Simulation summary

InCu3O2 [R-3m], (0001) surface, 6.5 Å film by PBEsol => calculated smallest valence-to-conduction band gap at the same k-point 0.863 eV
B2NP(11-20) [R3m], 8.7 Å thin film by rVV10 => calculated smallest valence-to-conduction band gap at the same k-point 1.041 eV
rocksalt indium nitride by PBE (remark: doubtful: the gap is so narrow that the bands may be crossed or inverted) => calculated smallest valence-to-conduction band gap at the same k-point 0.930 eV [expt.: InN (P63mc): band gap 0.7 eV (300 K, direct)]
AuLi3S2(010) [Ibam], 11.2 Å thin film by HSE06@PBE => calculated smallest valence-to-conduction band gap at the same k-point 2.807 eV
wurtzite aluminum nitride(10-10), 13.5 Å thin film by PBE+D3 => calculated smallest valence-to-conduction band gap at the same k-point 2.829 eV [expt.: bulk AlN (P63mc): band gap 5.9 eV]
BiSbS3 [R3m], sheet, 3 layers by HSE06@PBE => calculated smallest valence-to-conduction band gap at the same k-point 0.961 eV
ordered MgS0.5Se0.5(11-20) [R-3m], 9.4 Å thin film by WC => calculated smallest valence-to-conduction band gap at the same k-point 1.101 eV
ordered Na0.5Li0.5YSe2 [C2/m] by PBE => calculated smallest valence-to-conduction band gap at the same k-point 1.869 eV
AlBN2(11-20) [P3m1], 10.0 Å thin film by HSE06@PBE => calculated smallest valence-to-conduction band gap at the same k-point 3.803 eV
zinc oxide (ZnO) [F-43m], (110) facet, 9.8 Å thin film by HSE06@PBE => calculated smallest valence-to-conduction band gap at the same k-point 2.699 eV [expt.: bulk ZnO (zinc blende, F-43m): band gap 3.27 eV]
InGaAlAs3 [Imm2], (010) surface, 6.2 Å film by HSE06@PBE => calculated smallest valence-to-conduction band gap at the same k-point 1.453 eV
ordered GeS0.25Se0.25Te0.5 [P21/m], isolated sheet, N = 2 layers by LDA => calculated smallest valence-to-conduction band gap at the same k-point 0.655 eV